DFT results

Q: What does DFT (r2SCAN) give for a neutral iridium vacancy (VIr) in IrO2 in No. 136 (24-atom simulation cell)?
A: The mean outward relaxation of the nearest neighbours around the defect is 0.101 Å and the displacement d_max of the most displaced host atom is 0.140 Å.

Task: estimate the PET-OMat-S (machine-learned potential) result for AgRbC2 in No. 123.
Answer: average volume per atom 28 Å³/atom

Q: What does hybrid DFT (HSE06) give for substitutional sulfur on the phosphorus site (SP) in Mo5B2P in No. 69 (site fraction 1/4)?
A: The substitution energy is 1.6 eV.

Task: estimate the DFT (r2SCAN) result for substitutional copper on the nickel site (CuNi) in Ni2HfSi2 in No. 139 (10% Cu-doped).
Answer: unit-cell parameter a 3.722 Å, length of lattice vector c 9.677 Å, ⟨dNN⟩ (dopant site, 4-fold coordination) 2.296 Å and ΔV/V (per-atom volumes) 0.450 %

Q: What does hybrid DFT (HSE06) give for the (10-10) surface of NiCu5 in P-3m1 (4.3 Å film) (remark: doubtful: it includes the strain energy of another functional's geometry)?
A: The surface energy γ is 1.5 J/m².

Task: estimate the hybrid DFT (HSE06) result for the (1 0 0) face of ZrS in No. 129 (t_film = 16.1 Å).
Answer: workfunction 3.3 eV

Q: What does DFT (PBEsol) give for a (101) film of AuCu8 (about 10 Å thick ({311} on the underlying cubic axes), with Ag for the outermost Cu)?
A: The D(E) averaged from about 0.2 eV below to about 0.2 eV above EF is 0.289 states/eV per atom.

Q: What does r2SCAN+D3(BJ) give for a neutral selenium-on-tellurium antisite defect (SeTe) (site 1 of 2) in Bi3La8Te4Se in No. 166 (32-atom simulation cell)?
A: The D(E) averaged from about 0.4 eV below to about 0.4 eV above EF is 0.554 states/eV per atom.

Task: estimate the optB88-vdW result for substitutional chlorine on the sulfur site (ClS) (site 2 of 5) in a sheet of Sn4ZrS10 (site fraction 1/20) (remark: doubtful).
Answer: total magnetization of the cell 0.332 μB and largest atomic spin magnetic moment 0.049 μB

Task: estimate the PET-OMat-S (machine-learned potential) result for PuLaBr6 in No. 147.
Answer: ΔHf -2.0 eV/atom

Q: What does DFT (PBEsol) give for Ta2YLaO8 in No. 5?
A: The polycrystalline P-wave velocity is 5.638 km/s, the shear sound speed (polycrystalline) is 2.998 km/s and the elastic Debye temperature θD is 426.2 K.

Q: What does hybrid DFT (HSE06) give for Zn6SiGe2O12 in P1 (remark: doubtful: it includes the strain energy of another functional's geometry)?
A: The energy relative to the composition-weighted average of Zn2SiO4 and Zn2GeO4 in their R-3 forms is 3.133 meV per atom.

Q: What does rMS-RPBEl give for the (1 0 0) face of Cu2Ge in No. 129 (t_film = 9.2 Å)?
A: The D(E) averaged from about 0.2 eV below to about 0.2 eV above EF is 0.476 states/eV per atom.

Q: What does BEEF-vdW give for a neutral indium-on-arsenic antisite defect (InAs) in GaIn2AsSb2 in No. 115 (24-atom cell, μi = μi(pure element)) (remark: doubtful: it includes the strain energy of another functional's geometry)?
A: The defect formation enthalpy ΔHf is 1.9 eV.

Task: estimate the DFT (r2SCAN) result for the (10-10) face of Rh3La2Ge in No. 194 (t_film = 14.6 Å).
Answer: nearest-neighbor distance averaged over all atoms 2.694 Å, distance between the top and bottom atomic planes of the slab 13.28 Å and minimum nearest-neighbour distance 2.502 Å

Task: estimate the SOGGA result for CuScY in No. 107 (remark: doubtful: it includes the strain energy of another functional's geometry).
Answer: ΔHf -0.1 eV/atom

Task: estimate the DFT (PBEsol) result for a slab model of the (001) surface of NaP (thickness ~10 Å, K replacing the outermost Na atoms).
Answer: nearest-neighbor distance averaged over all atoms 2.583 Å, vertical height h between the lowest and highest atoms 9.908 Å and substituent–host nearest-neighbor distance in the film 3.058 Å

Task: estimate the DFT (r2SCAN) result for the neutral copper self-interstitial (Cu_i) in CuIrCa2N in No. 123 (30-atom simulation cell).
Answer: displacement d_max of the most displaced host atom 0.798 Å

Q: What does SevenNet-l3i5 (machine-learned potential) give for MoZrSi in No. 62?
A: The average volume per atom is 17 Å³/atom.

Task: estimate the M06-SX result for Nb6TeS in No. 200.
Answer: D(E) averaged from about 0.4 eV below to about 0.4 eV above EF 0.392 states/eV per atom

Task: estimate the PBEsol+SOC result for the (1 1 0) face of AlGa3Co4 in No. 123 (t_film = 4.0 Å).
Answer: D(E) averaged from about 0.2 eV below to about 0.2 eV above EF 1.532 states/eV per atom, largest atomic spin magnetic moment 0.798 μB and maximum on-site orbital magnetic moment (absolute value) 0.108 μB

Q: What does HSE06+D3(BJ) give for I substituting for Te (site 1 of 2) in Pt4SSe5Te2 in P3m1 (1 in 6) (remark: doubtful: it includes the strain energy of another functional's geometry)?
A: The substitution energy is 0.8 eV.

Task: estimate the DFT (r2SCAN) result for HfHgGa2 in C2/m.
Answer: average volume per atom 18 Å³/atom

Q: What does hybrid DFT (HSE06) give for the (1 0 0) face of Ga2Mg5Ba in No. 71 (t_film = 11.2 Å) (remark: doubtful: it includes the strain energy of another functional's geometry)?
A: The surface energy γ is 0.8 J/m².

Task: estimate the DFT (PBEsol) result for In substituting for Cu (site 2 of 2) in Cu3AsS4 in Pmn21 (1 in 12).
Answer: unit-cell parameter a 7.476 Å, unit-cell edge length b 6.411 Å, length of lattice vector c 6.160 Å, ⟨dNN⟩ (dopant site, 4-fold coordination) 2.471 Å and ΔV/V (per-atom volumes) 4.247 %

Task: estimate the WC result for a neutral palladium-on-iron antisite defect (PdFe) (site 1 of 3) in Ni4PdFe3 in No. 51 (32-atom simulation cell).
Answer: D(E) averaged from about 0.4 eV below to about 0.4 eV above EF 0.889 states/eV per atom, spin polarization P close to the Fermi level -53.34 %, total magnetization of the cell 42.02 μB and largest atomic spin magnetic moment 2.831 μB

Q: What does DFT (r2SCAN) give for a neutral calcium vacancy (VCa) in ZrY2CaAs4 in No. 10 (32-atom cell, μi = μi(pure element))?
A: The defect formation enthalpy ΔHf is 5.1 eV.

Task: estimate the HSE03 result for BiIn in No. 129.
Answer: D(E) averaged from about 0.4 eV below to about 0.4 eV above EF 0.272 states/eV per atom

Q: What does PET-OMat-S (machine-learned potential) give for BiAgPdNi5 in No. 38?
A: The ΔHf is 0.2 eV/atom.

Q: What does DFT-LDA give for the (11-20) face of Zn3CdS2Te2 in No. 156 (t_film = 4.1 Å)?
A: The ionization potential (IP) is 6.0 eV.

Q: What does DFT (PBEsol) give for the (010) surface of Pd2PtGe2 in Cmc21 (6.8 Å film)?
A: The D(E) averaged from about 0.2 eV below to about 0.2 eV above EF is 0.401 states/eV per atom.

Task: estimate the hybrid DFT (HSE06) result for substitutional zirconium on the yttrium site (ZrY) in Zn4PdY in No. 216 (site fraction 1/4).
Answer: substitution energy 0.8 eV